Simulation summary

rhombohedral Al1 As3 In4 Sb2 (space group R3m, #160) / GGA-PBEsol / bulk modulus: 51 GPa
Cs2LaBiS4 (space group P2/m) / GGA-PBEsol / bulk modulus: 41 GPa
Ca2CuSnN (space group P4/mmm) / GGA-PBEsol / bulk modulus: 67 GPa
trigonal Ca1 O6 Pb1 Se1 (space group P312, #149) / HISS+SOC / bulk modulus: 111 GPa
RbScC2S4O2 (space group P-1) / GGA-PBEsol / bulk modulus: 21 GPa
Be3RuTi4 (space group Im-3m) / GGA-PBEsol / bulk modulus: 154 GPa
Ba4NaCuO6 (space group C2/m) / MACE-MPA-0 (machine-learned potential) / bulk modulus: 67 GPa
tetragonal Be2 P4 Pb1 Sn1 (space group I-4, #82) / GGA-PBEsol / bulk modulus: 74 GPa
cubic Al1 Pd1 Rh1 Zr1 (space group F-43m, #216) / GGA-PBEsol / bulk modulus: 180 GPa
triclinic B2 Ga1 O1 S5 Sr1 (space group P1, #1) / GGA-PBEsol / bulk modulus: 49 GPa
trigonal Ba2 S3 Sn1 (space group P-3m1, #164) / DFT-LDA / bulk modulus: 55 GPa
trigonal Hg1 Mg1 S2 (space group P3m1, #156) / DFT-LDA / bulk modulus: 63 GPa
rhombohedral Be1 Cs4 Sb2 (space group R-3m, #166) / PET-OMat-S (machine-learned potential) / bulk modulus: 10 GPa
trigonal C1 S1 Sc1 Y1 (space group P-3m1, #164) / GGA-PBEsol / bulk modulus: 122 GPa
orthorhombic Au1 Cu3 In2 (space group Amm2, #38) / GGA-PBEsol / bulk modulus: 119 GPa
cubic Rh2 Sc1 Zr1 (space group Fm-3m, #225) / GGA-PBEsol / bulk modulus: 167 GPa